{"compound": "Ti", "space_group": "P6₃/mmc", "system": "Bi replacing Ti at the peak of the γ-surface path for a 1/3[1̄21̄0] displacement on (101̄0)", "method": "r2SCAN meta-GGA", "remark": "this method probably overstates the magnetism", "m_Bi at the fault-plane nearest site [μB]": 0.03, "local magnetic moment on Bi in the bulk-like region away from the fault [μB]": 0.00}